Q: What does r2SCAN meta-GGA give for a single F-for-O substitution in an amorphous oxide with cation composition In:Ga:Zn = 1:4:1 (charge -1, as a fluoride ion, with two electrons trapped near it, with F bonded to Ga at 1.90 Å, In at 2.20 Å) (remark: a learned potential made the glass; the ion has left its site, so it's more like an interstitial near a neutral vacancy)?
A: The highest defect-mode frequency in the harmonic, fixed-host approximation is 434 cm-1 and the Bader charge of that F is -0.79 e.

Task: estimate the r2SCAN meta-GGA result for F_i in amorphous InGaZnO₄ generated with a cooling rate of 270 K/ps (total charge -1, fluoride configuration, F forming a 1.98 Å bond to Ga and a 2.18 Å bond to In) (remark: a learned potential made the glass).
Answer: highest defect-mode frequency in the harmonic, fixed-host approximation 426 cm-1 and Bader charge of that F -0.81 e

Task: estimate the r2SCAN meta-GGA result for amorphous gallium zinc oxide (Ga:Zn = 1:1 in atomic ratio) with interstitial oxygen (charge -2, as an oxide ion, with O bonded to Zn at 1.97 Å, Ga at 1.99 Å, Ga at 2.01 Å, Zn at 2.18 Å) (remark: a learned potential made the glass).
Answer: highest defect-mode frequency in the harmonic, fixed-host approximation 532 cm-1 and Bader charge of that O -1.32 e

Task: estimate the r2SCAN meta-GGA result for a single Cl-for-O substitution in an amorphous oxide with cation composition In:Ga:Zn = 2:1:2 (charge +1, as a chloride ion, with Cl bonded to Ga at 2.31 Å, In at 2.57 Å, In at 2.59 Å, In at 2.69 Å) (remark: a learned potential made the glass).
Answer: highest defect-mode frequency in the harmonic, fixed-host approximation 299 cm-1 and Bader charge of that Cl -0.62 e

Q: What does r2SCAN meta-GGA give for a single N-for-O substitution in an amorphous oxide with cation composition In:Ga:Zn = 2:3:1 (charge -1, as a nitride ion, with N bonded to Ga at 1.87 Å, Ga at 1.94 Å, Zn at 1.99 Å, In at 2.13 Å) (remark: a learned potential made the glass)?
A: The highest defect-mode frequency in the harmonic, fixed-host approximation is 689 cm-1 and the Bader charge of that N is -1.60 e.

Q: What does r2SCAN meta-GGA give for interstitial Cl in amorphous In-Zn oxide (In:Zn = 1:5) (charge -1, as a chloride ion, with Cl bonded to Zn at 2.38 Å, Zn at 2.44 Å, Zn at 2.66 Å) (remark: a learned potential made the glass)?
A: The highest defect-mode frequency in the harmonic, fixed-host approximation is 268 cm-1 and the Bader charge of that Cl is -0.69 e.

Task: estimate the r2SCAN meta-GGA result for Cl on O's site in amorphous In-Ga-Zn oxide (In:Ga:Zn = 1:1:4) (charge -1, as a chloride ion, with two electrons trapped near it, with Cl bonded to Zn at 2.26 Å, Zn at 2.43 Å, In at 2.80 Å) (remark: a learned potential made the glass; in a larger cell the conduction band may take its electrons).
Answer: highest defect-mode frequency in the harmonic, fixed-host approximation 248 cm-1 and Bader charge of that Cl -0.65 e

Q: What does r2SCAN meta-GGA give for a single F-for-O substitution in an amorphous oxide with cation composition In:Ga:Zn = 1:3:6 (charge -1, as a fluoride ion, with two electrons trapped near it, with F bonded to Zn at 2.00 Å, Zn at 2.15 Å, Zn at 2.32 Å) (remark: a learned potential made the glass; the ion has left its site, so it's more like an interstitial near a neutral vacancy)?
A: The highest defect-mode frequency in the harmonic, fixed-host approximation is 332 cm-1 and the Bader charge of that F is -0.81 e.